compound  space group  case  method  valence band maximum below the vacuum level [eV]
(21-30) hexagonal Cs<sub>2</sub>NaC<sub>6</sub>N<sub>9</sub> surface  P6<sub>3</sub>/m, #176  terminated by 0.5 N (out of NaN), with C, 2 N (out of CN<sub>2</sub>), C, half a layer of N, Cs, C (out of CN<sub>2</sub>), N, NaN<sub>0.5</sub> (out of NaN) and N beneath, from the bulk band edges  r2SCAN  6.60
(111) tetragonal Sr<sub>3</sub>TiO<sub>5</sub> surface  I4/mcm, #140  terminated by half a layer of Sr<sub>2</sub>Ti<sub>2</sub>, with SrO<sub>3</sub> beneath, from the bulk band edges  HSE06  3.56